Computed values

formula & symmetry & case & functional & result \\
\hline
Na2MgIn2S5 & R3m & gap: HSE06, wavelength: 589, thickness: 500 & an independent-particle absorption spectrum (r²SCAN+rVV10, shifted to HSE06's gap) & calculated absorption onset relative to the band gap 1.53 eV; real refractive index (589 nm) 2.46; birefringence value (Δn) at λ = 589 nm 0.035 \\
CsFeO2 & Fd-3m & gap: HSE06, wavelength: 589, thickness: 500 & an independent-particle absorption spectrum (r²SCAN+U, shifted to HSE06's gap) & calculated absorption onset relative to the band gap 0.09 eV; variation of the optical absorption onset with polarisation 0.00 eV; linear absorption coefficient at a wavelength of 589 nm 0.00 per μm; theoretical maximum solar cell efficiency for a film 500 nm thick 0.0 %; Abbe coefficient 24.2 \\
PdZnTeO$_{6}$ & P312 & gap: HSE06, wavelength: 589, thickness: 500 & an independent-particle absorption spectrum (r²SCAN, shifted to HSE06's gap) & calculated absorption onset relative to the band gap 0.36 eV; variation of the optical absorption onset with polarisation 0.11 eV; linear absorption coefficient at a wavelength of 589 nm 0.00 per μm; theoretical maximum solar cell efficiency for a film 500 nm thick 1.3 %; real refractive index (589 nm) 2.45; birefringence value (Δn) at λ = 589 nm 0.292 \\